half-Heusler ZrRhBi (gap: HSE06, wavelength: 589, thickness: 500) was studied in an independent-particle absorption spectrum with spin-orbit coupling (PBE, with HSE06's shift), where its calculated blueshift of the optical absorption onset from the electronic band gap, spin–orbit effects included equals 0.51 eV, its spread in the absorption edge across light polarizations with SOC equals 0.00 eV, its optical absorption coefficient at 589 nm including spin-orbit coupling equals 9.18 per μm, its upper limit of solar power conversion efficiency (PCE) for a 500 nm film with SOC included equals 17.6 %, its real part of the complex refractive index at 589 nm including spin-orbit effects equals 5.31 and its birefringence Δn at 589 nm including spin-orbit coupling equals 0.000.